| crystal | space group | theory | remark | electron effective mass m* [mₑ] |
|---|---|---|---|---|
| Zn6TeS4Se | #8 | DFT (r2SCAN) | - | 0.17 |
| ordered K0.5Na0.5TlO | #8 | r2SCAN+D3(BJ)-ATM | - | 0.40 |
| Ba2MgSb2 | #36 | DFT (PBEsol) | - | 0.33 |
| Po3Se4S2 | P1 | optB86b-vdW | doubtful | 0.21 |
| Li2CaMgBr4Cl2 | #1 | r2SCAN+D3(BJ) | - | 0.37 |
| YBiS3 | #11 | DFT (PBEsol) | - | 0.56 |
| AgGaC4P2N2 | #35 | DFT (r2SCAN) | - | 1.67 |
| Be2Cd3SeS4 | #8 | DFT (r2SCAN) | - | 0.23 |